Computed values

crystal & space group & system & method & remark & result \\
\hline
Cu2SiSe3 & Imm2 & neutral Ar interstitial, 30-atom cell & DFT-PBEsol & - & density of states within about 0.4 eV of the Fermi level 0.138 states/eV per atom \\
tetragonal intermetallic Ti₂Al₃ & P4/m & (110) face, film 17.7 angstroms in thickness & EAM (force field) & - & surface energy 1.50 J/m² \\
tetragonal intermetallic Ta₅W₃ & P4/mmm & (110) face, film 9.1 angstroms in thickness & optB88-vdW & - & computed band gap 0.00 eV \\
Zr2Al3 & Fdd2 & (100) surface, 11.9 Å film & DFT-PBEsol & - & density of states within about 0.2 eV of the Fermi level 0.692 states/eV per atom \\
vacancy-ordered double perovskite Rb2PtCl6 & Fm-3m & - & hybrid DFT (HSE06) & - & computed widest gap near the Fermi level 3.270 eV; computed gap between filled and empty levels 3.270 eV \\
TaSn2 & P3112 & Bi substituting for Sn, 1 in 18 & HISS & - & density of states within about 0.4 eV of the Fermi level 0.320 states/eV per atom \\
BSe & R-3m & sheet, 1 layer & HSE12 & - & computed band gap 4.20 eV \\
rhombohedral La₂ZnVO₆ (lanthanum zinc vanadium oxide) & R3̄ & - & DFT (r2SCAN) & - & largest spin moment on one atom 0.834 μB \\
monoclinic AlGa₄InP₄Sb₂ & Cm & - & AM05 & doubtful: it includes the strain energy of another functional's geometry & formation energy -0.22 eV per atom \\
orthorhombic intermetallic MoPd₅CuAg & Fmm2 & - & DFT-PBEsol & doubtful: it relaxed to a cell whose proportions differ from the given one's by over 8% & density of states within about 0.4 eV of the Fermi level 0.763 states/eV per atom; energy of mixing from MoPd5Ag2 and MoPd5Cu2 in the I4/mmm structure 17.71 meV/atom \\
tetragonal W₃GeSi₅ & I4mm & (110) face, film 4.6 angstroms in thickness & DFT (r2SCAN) & - & mean distance to the nearest neighbour 2.527 Å; distance between the film's outermost nuclei 3.005 Å; shortest distance between two atoms 2.503 Å \\
rhombohedral intermetallic Mg₄IrCu₂ & R3̄m & (0001) face, film 7.0 angstroms in thickness & DFT (r2SCAN) & - & surface energy 0.92 J/m² \\